DFT results

* orthorhombic W2Nb (Fmmm): PBE electronic density of states near the Fermi level (within about 0.2 eV) 0.459 states/eV per atom, average Fermi velocity 7.760 10⁵ m/s, isotropic shear modulus μ (Hill approximation) 109.6 GPa, Young's modulus E in the Hill approximation 287.8 GPa, VRH Poisson's ratio 0.313, longitudinal sound speed in the polycrystalline material 5.133 km/s
* hexagonal Hf5Cd (P-62m): PBEsol electronic density of states near the Fermi level (within about 0.2 eV) 0.779 states/eV per atom
* tetragonal Au3Co2Fe2 (I4mm): PBE electronic density of states near the Fermi level (within about 0.2 eV) 0.997 states/eV per atom, spin polarization near the Fermi level -68.50 %, highest spin moment of any atom 2.837 μ_B
* orthorhombic Sn8AuPd (C222): PBEsol (remark: doubtful) electronic density of states near the Fermi level (within about 0.2 eV) 0.421 states/eV per atom
* orthorhombic Sn2In3Pt3 (Pmm2), (100) in-plane biaxial strain of -0.5%: PBE (remark: doubtful) electronic density of states near the Fermi level (within about 0.2 eV) 0.395 states/eV per atom
* monoclinic NbSnTiSe6 (Cm): PBE+D3(BJ) electronic density of states near the Fermi level (within about 0.2 eV) 0.341 states/eV per atom
* orthorhombic NiCuRu2 (Pmmm), (001) in-plane biaxial strain of +1.5%: PBE electronic density of states near the Fermi level (within about 0.2 eV) 1.224 states/eV per atom, average Fermi velocity 3.208 10⁵ m/s
* monoclinic PdTi3Si4 (Pm): RPBE electronic density of states near the Fermi level (within about 0.2 eV) 0.696 states/eV per atom
* orthorhombic MoNb3CN3 (Pmm2): rSCAN electronic density of states near the Fermi level (within about 0.2 eV) 0.437 states/eV per atom
* tetragonal Zr2TaN3 (I4/mmm), [100] axis strained uniaxially by +4.5%: r2SCAN+rVV10 electronic density of states near the Fermi level (within about 0.2 eV) 0.378 states/eV per atom
* rutile-type IrO2: r2SCAN+D3(BJ)-ATM electronic density of states near the Fermi level (within about 0.2 eV) 0.469 states/eV per atom, isotropic shear modulus μ (Hill approximation) 107.5 GPa, Young's modulus E in the Hill approximation 288.5 GPa, elastic tensor component C11 341.1 GPa, elastic tensor component C12 285.8 GPa, elastic tensor component C13 215.1 GPa
* tetragonal SrN2 (I4/mmm), lattice fixed to that of CaN2: PBE+D3(BJ) electronic density of states near the Fermi level (within about 0.2 eV) 0.422 states/eV per atom, average Fermi velocity 6.106 10⁵ m/s
* tetragonal Al2CuNi (P4/mmm), biaxially strained by +4.5% in the (001) plane, cell otherwise fixed: MS2 electronic density of states near the Fermi level (within about 0.2 eV) 0.272 states/eV per atom, average Fermi velocity 8.610 10⁵ m/s
* hexagonal Ru4GeSi (P-6m2): PBEsol electronic density of states near the Fermi level (within about 0.2 eV) 1.339 states/eV per atom, spin polarization near the Fermi level -20.40 %, highest spin moment of any atom 0.445 μ_B
* bcc Fe: PBE electronic density of states near the Fermi level (within about 0.2 eV) 0.970 states/eV per atom, average Fermi velocity 3.972 10⁵ m/s, spin polarization near the Fermi level 46.40 %, isotropic shear modulus μ (Hill approximation) 84.69 GPa, elastic tensor component C11 278.1 GPa, highest spin moment of any atom 2.167 μ_B; vs observed: shear modulus = 82 GPa (polycrystal, electrolytic), C11 = 237 GPa (α, single crystal), ordered moment = 2.18 μB (for Fe, spin moment, 3d plus 4s, neutron diffraction)
* C11b PdTi2: PBEsol electronic density of states near the Fermi level (within about 0.2 eV) 0.656 states/eV per atom, average Fermi velocity 4.076 10⁵ m/s
* tetragonal SnInTe2 (P4/mmm), (001) in-plane biaxial strain of -0.5%: PBEsol electronic density of states near the Fermi level (within about 0.2 eV) 0.420 states/eV per atom, average Fermi velocity 6.020 10⁵ m/s, strain energy Es 0.565 meV atom⁻¹, average in-plane stress (tensile positive) -0.429 GPa
* tetragonal Cu3Pt2 (I4/mmm): r2SCAN electronic density of states near the Fermi level (within about 0.2 eV) 0.559 states/eV per atom
* rhombohedral Zr3HfN4 (R-3m), [0001] axis strained uniaxially by -1.5%: AM05 electronic density of states near the Fermi level (within about 0.2 eV) 0.291 states/eV per atom
* hexagonal W3Ta2CN4 (P-6m2): TPSS electronic density of states near the Fermi level (within about 0.2 eV) 0.394 states/eV per atom
* trigonal NiCoRuSi6 (P3m1), [0001] axis strained uniaxially by -2.25%: PBE electronic density of states near the Fermi level (within about 0.2 eV) 0.368 states/eV per atom, strain energy Es 4.054 meV atom⁻¹, uniaxial stress σ (positive in tension) -4.404 GPa
* monoclinic V4GeSn3 (Cm): PBEsol electronic density of states near the Fermi level (within about 0.2 eV) 0.923 states/eV per atom
* TaSe2, isolated sheet, uniaxially strained in-plane by +1%, normal to a shortest lattice vector: WC electronic density of states near the Fermi level (within about 0.2 eV) 0.798 states/eV per atom, strain energy Es 0.888 meV atom⁻¹, σ2D (uniaxial, tensile positive) 0.897 N/m
* rhombohedral Ta3Hf2C5 (R-3m), biaxially strained by +2% in the (0001) plane, cell otherwise fixed: r2SCAN electronic density of states near the Fermi level (within about 0.2 eV) 0.257 states/eV per atom
* Li2Sn (Fm-3m): PBEsol electronic density of states near the Fermi level (within about 0.2 eV) 0.638 states/eV per atom, average Fermi velocity 6.599 10⁵ m/s
* tetragonal NbVO4 (I-4m2), (001) in-plane biaxial strain of -0.5%: PBEsol electronic density of states near the Fermi level (within about 0.2 eV) 0.534 states/eV per atom, spin polarization near the Fermi level 88.98 %, highest spin moment of any atom 1.649 μ_B, strain energy Es 0.246 meV atom⁻¹, average in-plane stress (tensile positive) -1.278 GPa
* tetragonal Al4NiPt2Co (I4mm): r2SCAN electronic density of states near the Fermi level (within about 0.2 eV) 0.348 states/eV per atom, spin polarization near the Fermi level 5.79 %, highest spin moment of any atom 1.110 μ_B
* hexagonal AlBe (P-6m2), at 2 GPa: r2SCAN electronic density of states near the Fermi level (within about 0.2 eV) 0.368 states/eV per atom, average Fermi velocity 12.37 10⁵ m/s
* Pt2CuAl (I-4m2), on the lattice of Ag2CuAl: PBE electronic density of states near the Fermi level (within about 0.2 eV) 0.404 states/eV per atom, average Fermi velocity 6.542 10⁵ m/s
* orthorhombic NiTi3Si4 (Pmm2), at 4 GPa: r2SCAN electronic density of states near the Fermi level (within about 0.2 eV) 0.511 states/eV per atom
* NaNdZr2O6 (Fm-3m): WC electronic density of states near the Fermi level (within about 0.2 eV) 1.770 states/eV per atom, spin polarization near the Fermi level 99.40 %, highest spin moment of any atom 3.156 μ_B
* TaWMo2C4 (P-6m2): WC electronic density of states near the Fermi level (within about 0.2 eV) 0.307 states/eV per atom